Simulation summary

- Ta3CuAl2 in P2/m: DFT (r2SCAN) average distance from the Ta site to its 12 nearest neighbors 2.826 angstrom